With HSE06, we obtain for the complex formed by a C substitutional on B and a C substitutional on N (CB–CN) in h-BN (at the measured lattice, charge -1, spin 1/2, about C2v symmetry, nucleus: B with 3 N at 1.44 to 1.45 Å, 2.49 Å from the atom with the most spin, mean of 2 alike) (remark: in a test radical the isotropic part was over 25% off the all-electron value) a boron-11 hyperfine tensor eigenvalue closest to zero of 0.21 MHz, a middle ¹¹B hyperfine tensor eigenvalue (ordered by magnitude) of 1.69 MHz, a largest-magnitude principal value of the ¹¹B hyperfine tensor of 7.86 MHz and a core spin-polarisation contribution to the ¹¹B Fermi contact term of -3.99 MHz.